Computed values

formula & case & theory & energy difference ΔE with respect to the unstrained lattice [meV per atom] & σ (uniaxial, tension positive) [GPa] \\
\hline
monoclinic Ba$_{2}$BiO$_{6}$Ta & uniaxial [001] strain of -2% & BEEF-vdW & 3.314 & -3.128 \\
tetragonal palladium(II) oxide & uniaxial [001] strain of +1% & PBEsol & 0.600 & 1.611 \\